{"formula": "a Si dangling bond (backed by three C) near the interface of SiO2 on the polar faces of 4H-SiC", "case": "0.8 Å into the 4H-SiC from interface 1, the Si face, (0001), of 4H-SiC against SiO2, total charge +1, reaction: Si-F → bare Si + F in a nearby bond", "xc": "hybrid DFT (HSE06)", "remark": "one path at one site in one model; the bonds that change differ from those named; an end point may not be fully relaxed; not checked against measurements", "reverse barrier [eV]": 1.95}
{"formula": "β-Si₃N₄(0001) with NH₂ and NH coverages of 6.0 and 6.0 nm⁻²", "case": "band of the symmetric N-H stretch of weakly hydrogen-bonded NH2 bonded to Hf and Si (one mode per cell) at the reacting site after the step N-H* + Hf(NMe2)4 → N-Hf(NMe2)3* + HNMe2, cell area 1.5 nm²", "xc": "r²SCAN+rVV10", "remark": "the product may have lower forms", "mean length of the stretching bonds [Å]": 1.017, "Cartesian force constant between the bond's two atoms (along the bond) [eV/Å²]": 39.7, "hydrogen-bond length from H to C [Å]": 2.55}
{"formula": "amorphous In-Ga-Zn oxide (In:Ga:Zn = 2:1:3)", "case": "O atom (bonded to 3 In and 1 Ga; 3.93 Å from the defect) at interstitial H (charge -1; as a hydroxyl; nearest metals Zn at 2.4 Å, Ga at 2.4 Å, Zn at 2.4 Å, Zn at 2.7 Å and Ga at 3.1 Å)", "xc": "DFT (r2SCAN)", "remark": "not checked against measurements; a learned potential made the glass; it may ionize in a larger cell; metals trap two of the electrons, and in HSE06 such forms are almost never as stable as charge +1; without the cell's charged background, about 0.2 eV higher per unit of positive charge; with the core hole its sign may differ", "initial-state O 1s binding-energy shift (relative to its element's mean in the defect-free film) [eV]": 0.14, "initial-state O 1s binding-energy shift (relative to the same atom without the defect) [eV]": -0.01}
{"formula": "amorphous gallium-zinc oxide (1:1 Ga:Zn)", "case": "Ga atom (bonded to 4 O; 3.87 Å from the defect) at interstitial H (charge -1; as H on metal; nearest metals Zn at 1.7 Å, Zn at 1.7 Å, Ga at 3.1 Å, Ga at 3.2 Å and Ga at 3.4 Å)", "xc": "LAK on r²SCAN geometries", "remark": "such values missed their lab check; a learned potential made the glass; usually not the lowest form at this charge", "quadrupole coupling C_Q of ⁷¹Ga [MHz]": -11.3}
{"formula": "amorphous multicomponent oxide with In, Ga and Zn cations in a mole ratio of 3:1:1", "case": "O atom (bonded to 2 In and 1 Ga; 2.99 Å from the defect) at an O vacancy holding one H (charge -1; as H on metal; the missing O was bonded to 3 In and 1 Zn; nearest metals In at 2.0 Å, Zn at 2.2 Å, In at 2.3 Å, In at 2.3 Å and Ga at 3.0 Å)", "xc": "HSE06 on r²SCAN geometries", "remark": "such values missed their lab check; a learned potential made the glass; it may ionize in a larger cell; metals trap two of the electrons, and in HSE06 such forms are almost never as stable as charge +1; includes a lasting rearrangement of the glass", "quadrupole coupling C_Q of ¹⁷O [MHz]": 5.46}
{"formula": "amorphous multicomponent oxide with In, Ga and Zn cations in a mole ratio of 1:4:1", "case": "Ga atom (with a share of the trapped electrons; neighbours O at 1.90, 1.93 and 1.96 Å; nearest metal Ga at 2.42 Å; 1.24 Å from the defect) at an O vacancy (charge 0; the missing O was bonded to 3 Ga; nearest metals Ga at 1.2 Å, Ga at 1.7 Å, Ga at 3.0 Å, Zn at 3.1 Å and Ga at 3.5 Å)", "xc": "DFT (r2SCAN)", "remark": "such values missed their lab check; a learned potential made the glass; the sign means little, as η is near 1", "quadrupole coupling C_Q of ⁷¹Ga [MHz]": 14.4, "field-gradient asymmetry η": 0.96}
{"formula": "one In atom on free-standing pristine graphene, at 4% biaxial tension", "case": "where it lands, in a periodic sheet of 72 atoms", "xc": "r²SCAN+rVV10", "work function (on the atom's side) [eV]": 3.49}
{"formula": "(Ca, Ge) co-doped layered hexagonal GaN with 12.5% Ca and 12.5% Ge on the cation sites, layers held flat", "case": "stress-free, Ga₃₆Ca₆Ge₆N₄₈ SQS supercell, one configuration", "xc": "r²SCAN+rVV10", "volume per cation site [Å³]": 23.15, "c/a ratio": 1.362}
{"formula": "inward diffusive transport of oxygen at the stepped (211)-oriented Ir surface", "case": "initial state: most stable subsurface site down to 2.15 Å, final state: most stable site 2.15–4.3 Å deep, moving atom: the most weakly adsorbed of 4 O per cell (5.5 nm⁻²), others remain adsorbed", "xc": "rev-vdW-DF2 + harmonic transition-state theory", "remark": "not checked against measurements", "log10 of the rate constant in s⁻¹ (200 °C)": -21.6, "log10 of the rate constant in s⁻¹ (300 °C)": -15.5, "log10 of the rate constant in s⁻¹ (400 °C)": -11.2}
{"formula": "gaseous RhF4I2", "xc": "ωB97M-V//ωB97X-D3(BJ)", "remark": "a species has a lower, rearranged form", "ground-state spin multiplicity": 4}
{"formula": "reaction of HF with the hafnium silicate model compound Hf(OSiH₃)₂(OH)-OSiH₃ to break the Hf–O bond under aqueous conditions", "case": "3 additional explicit waters, etchant concentration 1 mol/L, via initial coordination of the entering group to the metal", "xc": "LC-ωPBE-D3(BJ)/SMD//B3LYP-D4", "remark": "this method missed its lab check; includes the metal's uptake of water; the metal may hold too few waters; forms with a further bridge, which can be much lower, were left out", "Gibbs energy of the product complex relative to the separated reactants (25 °C) [kJ/mol]": -67.7}
{"formula": "zircon-type hafnium silicate", "case": "P_Si-Y_Hf pair, lowest-energy structure taken separately for each charge", "xc": "hybrid DFT (HSE06)", "remark": "the supercell may bias an open shell's anisotropy; not checked against measurements", "slope of the formation energy with tensile biaxial strain in the (001) plane (charge +1, Fermi level at the valence band top) [meV/%]": -223, "slope of the formation energy with tensile strain under uniaxial stress along [100] (charge +1, Fermi level at the valence band top, minimum over orientations) [meV/%]": -126, "slope of the formation energy with tensile strain under uniaxial stress along [100] (charge +1, Fermi level at the valence band top, maximum over orientations) [meV/%]": -86}
{"formula": "amorphous indium-gallium oxide (1:5 In:Ga)", "case": "O atom (bonded to 3 Ga; 3.58 Å from the defect) at an O vacancy (charge 0; the missing O was bonded to 3 Ga; nearest metals Ga at 1.5 Å, Ga at 1.7 Å, Ga at 1.9 Å, Ga at 3.6 Å and Ga at 3.6 Å)", "xc": "DFT (r2SCAN)", "remark": "not checked against measurements; a learned potential made the glass; with the core hole its sign may differ", "initial-state O 1s binding-energy shift (relative to its element's mean in the defect-free film) [eV]": 0.27, "initial-state O 1s binding-energy shift (relative to the same atom without the defect) [eV]": -0.01}
{"formula": "the reaction CH3C(CH2)NC(CH2)NC(CH3)CH3* → CH3C(CH2)NC(CH2)NC(CH2)CH3* + H* on Al/Cu-terminated η2-CuAl(001) (axes b < c < a)", "xc": "rev-vdW-DF2", "remark": "this method missed its lab check", "activation barrier from the adsorbed reactant [eV]": 1.06}
{"formula": "cubic scandium trialuminide", "sg": "Pm3̄m, cubic", "case": "randomly distributed Ni_Al substitutional defects, c = 2.9/100 per lattice site, or 4% relative to Al sites only", "xc": "DFT (PBEsol)", "typical distance from Ni to the nearest Ni [Å]": 5.18, "typical distance from Ni to the nearest Sc [Å]": 2.89, "typical distance from Ni to the nearest Al [Å]": 2.71, "typical distance from Sc to the nearest Sc [Å]": 4.02, "typical distance from Sc to the nearest Al [Å]": 2.85, "typical distance from Al to the nearest Al [Å]": 2.85}
{"formula": "the reaction Ni(CH2CHCH2)* + H* → Ni* + CH3CHCH2* on Ni/Si-terminated NiSi(010) (axes b < a < c)", "xc": "harmonic transition-state theory on rev-vdW-DF2", "remark": "this method missed its lab check on barriers", "log10 of the forward rate constant in s⁻¹ (200 °C, per site at unit coverages)": 3.1, "log10 of the forward rate constant in s⁻¹ (300 °C, per site at unit coverages)": 4.8, "log10 of the forward rate constant in s⁻¹ (400 °C, per site at unit coverages)": 6.0, "log10 of the backward rate constant in s⁻¹ (300 °C, per site at unit coverages)": 3.6}